Crystal	Symmetry	System	Functional	Result
K₅RbS₆	Amm2	ε_biax = -3% in the (100) plane	PBE	distance from K to its farthest first-shell neighbor 3.323 Å; strain perpendicular to the (100) plane 2.871 %
AuAgGa₂	Fm-3m	under 6 GPa	PBEsol+D3(BJ)	near-Fermi-level density of states (DOS, window half-width ≈ 0.2 eV) 0.384 states/eV per atom; mean Fermi velocity ⟨vF⟩ 10.04 10⁵ m/s
Ga4P3As	Amm2	-	GFN1-xTB (tight binding)	incompressibility 66 GPa
rutile-type vanadium(II) fluoride	-	-	HSE03	calculated bandgap 2.75 eV